Task: estimate the ωB97X-D3(BJ) result for the reactant complex of the gas-phase addition MoO2Cl2 + HCOOH → MoO(HCOO)(OH)Cl2 (singlet).
Answer: H-O internuclear distance for the bond broken in going from reactants to products 0.99 angstrom, hydrogen-oxygen bond order from Mayer analysis for the bond that the reaction breaks 0.92, Mo–O distance (bond formed in the reaction) 2.47 angstrom, Mayer bond index of the Mo-O bond that the reaction creates 0.22, H–O distance (bond formed in the reaction) 1.80 angstrom and Mayer bond index of the H-O bond that the reaction creates 0.06

Q: What does r2SCAN+rVV10 give for a bilayer of BiTeI (Te-Bi-I from the bottom) on BiTeI (I-Bi-Te from the bottom) in AcB CaB stacking (sites lettered from the bottom, anions in capitals) (remark: not checked against measurements)?
A: The calculated Eg is 1.44 eV.

Q: What does r2SCAN give for Co(Ge) in quartz-type GeO2 (remark: this charge state isn't settled)?
A: The Co local moment for q = +4 (PAW sphere) is 2.10 μB, the Co local moment for q = +1 (PAW sphere) is 2.52 μB, the Co local moment for q = 0 (PAW sphere) is 3.20 μB, the Co local moment for q = -1 (PAW sphere) is 3.01 μB and the Co local moment for q = -2 (PAW sphere) is 2.63 μB.

Q: What does r2SCAN give for the (V(Zn)–N(O)) defect complex in InGaZnO4 [P2/m, No. 10] (cations ordered, O site, first shell of 2 Ga + 2 Zn with mean distance 1.99 Å, m_tot = 1 μB at q = +2 and 2 μB at q = +1, metastable (not lowest-energy) state at q = +2) (remark: the same atoms are lower as another defect; such barriers missed their lab check, and real ones can be far lower)?
A: The classical electron-capture energy barrier from the crossing of the configuration-coordinate curves, initial charge +2 is 0.00 eV and the Eb,p (classical, CC diagram, q = +1 before capture) is 0.15 eV.